Computed values

Within r2SCAN, VSiO4 in I4_1/amd is found to have an E_form of -2.58 eV atom⁻¹.